Calculated properties

Within binary-encounter-Bethe (BEB) theory on Hartree-Fock orbitals with an ωB97M-V threshold, gaseous HCNH (name: iminomethyl radical) (remark: not checked against measurements) is found to have a total electron ionization cross section at 10 eV of 0.0879 Å², a total electron ionization cross section at 12 eV of 0.241 Å², a total electron ionization cross section at 15 eV of 0.616 Å², a total electron ionization cross section at 20 eV of 1.42 Å², a total electron ionization cross section at 30 eV of 2.75 Å² and a total electron ionization cross section at 50 eV of 3.93 Å². Within r²SCAN-D4/SMD//B3LYP-D4, the aqueous reaction with reactants H2O2 and Si(OH)4 and products H2O and Si(OH)3(OOH) (undissociated molecules at 1 mol/L in pure water, no explicit solvent) (remark: checked against only a few measurements) is found to have a reaction free energy at 25 °C of 21.8 kJ mol⁻¹. monoclinic (P21/c) ZrO2 with Gd on 6.25% of the cation sites and compensating vacancies on 1.56% of the O sites (clamped to the polar phase's (001) plane at -2% biaxial strain, in its own lowest orientation, one quasi-random Zr30Gd2O63 cell) was studied in r²SCAN+rVV10, where its mean Bader charge on Gd atoms equals 2.19 e, its mean Bader charge on Zr atoms equals 2.67 e and its mean Bader charge on O atoms equals -1.34 e. Within PW6B95-D3(BJ)//ωB97X-D3(BJ), the gas-phase reaction of Ru(CH2CHCHCH2)(CO)2 with SiH4 giving the oxidative-addition product RuH(CH2CHCHCH2)(SiH3)(CO)2 (remark: the same calculation in ωB97M-V missed its lab check on activation energies; a far lower saddle may exist) is found to have a singlet TS enthalpy at 298 K with respect to the isolated reactants (step 2 of 2) of -71.5 kJ mol⁻¹. the reaction cyclo[C(CCH)CHCHCHCHCH]* → cyclo[C(CCH)CCHCHCHCH]* + H* on Mo(110) precovered with 10.7 O per nm² (1.12 nm² cell) was studied in rev-vdW-DF2 (remark: this method missed its lab check on clean surfaces' barriers; the layer rearranges into a higher form than its reference, and a lower one may exist; the layer rearranges into a lower form than its reference; the layer has a lower arrangement that the search missed), where its reverse barrier height, Eb,rev, from products at infinite separation on the surface equals 1.05 eV. The inversion domain boundary of the type IDB* on (10-10) in InN (P63mc) (under 2% tensile biaxial strain in the plane, repeated every 30 Å) was studied in r2SCAN (remark: not checked against measurements), where its computed band gap reduction equals 0.096 eV, its valence-band offset relative to the perfect crystal (positive when the edge is higher) equals 0.097 eV and its conduction band offset relative to the perfect crystal (positive upward) equals 0.000 eV. Within TASK, an O vacancy near the Al2O3/4H-SiC(0001) interface (3.4 Å into the amorphous Al2O3 from interface 1, the Si face, (0001), of 4H-SiC against Al2O3, at a site bonded to 3 Al) (remark: one site in one model; a metastable level in HSE06; includes a wider rearrangement of the stack; not converged with the cell's size; the same calculation in HSE06 missed its lab check) is found to have a Fermi level above the 4H-SiC VBM at which charge states +1 and 0 have equal formation energy of 1.20 eV. the aqueous cleavage of the Si-Si bond of Si(OH)-Si across the dimer of a nine-atom cage cut from Si(100) and capped with H (a cluster model of silicon) by HF (3 further explicit waters, etchant at 1 mol/L, associative path) was studied in LC-ωPBE-D3(BJ)/SMD//B3LYP-D4 (remark: this method missed its lab check; the change with temperature is unreliable), where its log₁₀(k_TST/s⁻¹) per bond (80 °C, [etchant] = 1 M) equals 0.0. Ti(C5Me5)(OMe)3 adsorbed on α-cristobalite SiO2(101) with 4.9 single silanols per nm² (coverage 0.61 per nm², intact) was studied in rev-vdW-DF2//r²SCAN+rVV10 (remark: the same calculation in r2SCAN+rVV10 missed its lab check), where its adsorption energy (negative if bound) equals -1.14 eV. Within RPBE//rev-vdW-DF2, WO(N(CH3)2)* → WO* + N(CH3)2* on the W(110) surface is found to have an activation barrier relative to the adsorbed reactant of 1.24 eV. an O vacancy with added F near the interface of amorphous Al2O3 on β-Ga2O3(-201) (1.1 Å into the amorphous Al2O3 from interface 1) was studied in r2SCAN (remark: one site in one model; a lower structure may be missing; not checked against measurements), where its binding energy (positive if bound) relative to a free F atom (Fermi level at the VBM of β-Ga2O3) equals 4.58 eV and its binding energy (positive if bound) relative to a free F atom (Fermi level at mid-gap of β-Ga2O3) equals 6.09 eV. Within r²SCAN molecular dynamics, one impact of a neutral 56 eV Ar atom on (0001)-oriented graphite (incident along the normal, aimed at a point 0.1 Å from the highest C atom, on a line that passes 0.10 Å from C at the top and 1.36 Å from C at the top, slab at 0 K) (remark: one trajectory, not a mean) is found to have a maximum depth d_max of Ar below the topmost host atom (negative above it) of 0.35 Å and a nearest approach of the impinging particle to any carbon atom of 1.23 Å.